amorphous SiB:H (46 at.% Si, 33 at.% B and 21 at.% H, 2.183 g/cc) was studied in r2SCAN+rVV10 (remark: a learned potential made the glass; this method failed its lab check; its conductivities tend to be low), where its AF thermal conductivity at 100 K equals 0.350 W/(m K), its AF thermal conductivity at 150 K equals 0.458 W/(m K), its AF thermal conductivity at 200 K equals 0.522 W/(m K), its AF thermal conductivity at 250 K equals 0.562 W/(m K), its AF thermal conductivity at 400 K equals 0.618 W/(m K) and its AF thermal conductivity at 500 K equals 0.634 W/(m K). amorphous Si25.5Ti6.5Zn2O66 was studied in r2SCAN with HSE06's shift (remark: a learned potential made the glass), where its calculated E_Tauc equals 4.918 eV and its index of refraction at 633 nm equals 1.609. amorphous Si21.7Zr8.9B8.1O36.7N24.5 was studied in r2SCAN+rVV10 (remark: a learned potential made the glass), where its high-frequency dielectric constant equals 3.50 and its zero-frequency dielectric constant equals 8.57. amorphous Si23.2P7Ca3O66.8 was studied in r2SCAN+rVV10 (remark: a learned potential made the glass), where its mass density (ρ) equals 2.391 g/cm³, its Young's modulus (Y) equals 59.404 GPa, its average cation coordination number equals 4.182, its mean bond length equals 1.699 Å and its formation energy relative to the pure elements equals -2.861 eV per atom. amorphous Al28.8Hf3.8Zr3.8La1.9O61.5 was studied in r2SCAN+rVV10 (remark: a learned potential made the glass; this method failed its lab check; its conductivities tend to be low), where its AF thermal conductivity at 100 K equals 0.434 W/(m K), its AF thermal conductivity at 150 K equals 0.671 W/(m K), its AF thermal conductivity at 200 K equals 0.856 W/(m K), its AF thermal conductivity at 250 K equals 0.994 W/(m K), its AF thermal conductivity at 400 K equals 1.23 W/(m K) and its AF thermal conductivity at 500 K equals 1.30 W/(m K). amorphous Si31K4.6O64.3 was studied in r2SCAN+rVV10 (remark: a learned potential made the glass; this method failed its lab check; its conductivities tend to be low), where its AF thermal conductivity at 100 K equals 0.412 W/(m K), its AF thermal conductivity at 150 K equals 0.565 W/(m K), its AF thermal conductivity at 200 K equals 0.671 W/(m K), its AF thermal conductivity at 250 K equals 0.748 W/(m K), its AF thermal conductivity at 400 K equals 0.886 W/(m K) and its AF thermal conductivity at 500 K equals 0.937 W/(m K). Within r2SCAN+rVV10, amorphous Ta24La4.3Al2.1O69.6 (remark: a learned potential made the glass) is found to have a cv (harmonic, 100 K) of 0.135 J/g·K, a cv (harmonic, 150 K) of 0.195 J/g·K, a cv (harmonic, 200 K) of 0.241 J/g·K, a cv (harmonic, 250 K) of 0.276 J/g·K, a cv (harmonic, 300 K) of 0.303 J/g·K and a cv (harmonic, 400 K) of 0.339 J/g·K. amorphous Hf22.4Al13.1O64.5 was studied in r2SCAN+rVV10 (remark: a learned potential made the glass; this method failed its lab check; its conductivities tend to be low), where its AF thermal conductivity at 100 K equals 0.381 W/(m K), its AF thermal conductivity at 150 K equals 0.550 W/(m K), its AF thermal conductivity at 200 K equals 0.687 W/(m K), its AF thermal conductivity at 250 K equals 0.790 W/(m K), its AF thermal conductivity at 400 K equals 0.965 W/(m K) and its AF thermal conductivity at 500 K equals 1.02 W/(m K).